DFT results

At the DFT (PBEsol) level, the (110) surface of NbP [I41md] (8.2 Å film) shows an electron affinity χ of 4.0 eV.
According to rev-vdW-DF2, a 2D form of H<sub>2</sub>NiO<sub>2</sub> [P-3m1] (4 layers) has an electron affinity χ of 1.8 eV.
According to DFT (r2SCAN), a neutral H vacancy (site 1 of 2) in LiHS [Pmc21] (24-atom cell, from the pure elements) has an energy of formation of 1.6 eV.
According to DFT-LDA, the SiO<sub>2</sub> (010) surface [Cc] (4.4 Å film) has an electron affinity χ of 2.8 eV. Experiment gives SiO2 (amorphous) an electron affinity of 0.9 eV (300 K, approximate).
According to DFT (PBEsol), a (11-20) slab of cobalt nickel silicide (CoNiSi<sub>4</sub>) [R-3m] (7.6 Å film) has a vacuum work function of 5.0 eV.
At the DFT-LDA level, GeSi<sub>2</sub>N<sub>4</sub> [Pm] shows a theoretical band gap of 3.7 eV.
According to PBE+D3, the (11-20) surface of alpha-LiAlO2 [R-3m] (8.4 Å film) has an electron affinity χ of 2.3 eV.
According to PET-OMAD-S (machine-learned potential), indium gallium aluminum arsenide (In<sub>4</sub>GaAlAs<sub>6</sub>) [Cm] has a bulk elastic modulus of 57 GPa.
According to DFT (PBE), a (110) slab of indium telluride (InTe) [C2/m] (8.3 Å film) has an ionization potential (IP) of 5.1 eV.
At the DFT (PBE) level, Au substituting for Ni in MnNiTi2O6 [R3] (1 in 4) shows a net μ<sub>spin</sub> per cell of 13 Bohr magnetons and a highest spin moment of any atom of 3.738 Bohr magnetons.
At the DFT-LDA level, a sheet of Zn3SiSe [P3m1] (1 layer) (remark: doubtful: it includes the strain energy of another functional's geometry) shows a formation energy per atom of 0.1 eV/atom.
According to DFT-LDA, a substitutional Sb impurity at the Se site in ZrSeTe [P-6m2] (1 in 8) (remark: doubtful: it includes the strain energy of another functional's geometry) has a substitutional energy of 1.8 eV.
At the PBE+D4 level, a (010) slab of silver oxide (Ag<sub>2</sub>O<sub>3</sub>) [Fdd2] (12.9 Å film) shows a theoretical minimum direct energy gap of 0.322 eV.
At the DFT-LDA level, a substitutional Cl impurity at the S site in Ga<sub>2</sub>SeS [P-6m2] (1 in 8) (remark: doubtful: it includes the strain energy of another functional's geometry) shows a substitutional energy of 0.8 eV.
At the PET-OMat-S (machine-learned potential) level, the neutral Sb vacancy in Li<sub>3</sub>SbTe<sub>4</sub> [P-43m] (32-atom cell, from the pure elements) shows an energy of formation of 0.7 eV.
According to DFT (PBEsol), C15 ScNi<sub>2</sub> has an average DOS within approximately ±0.4 eV of the Fermi level of 0.791 states/eV per atom.